Calculated properties

## scandium nickel gallium germanide Sc4Ni2GaGe4 [C2/m, No. 12]
SevenNet-0 (machine-learned potential) results
average volume per atom: 17.0 A^3/atom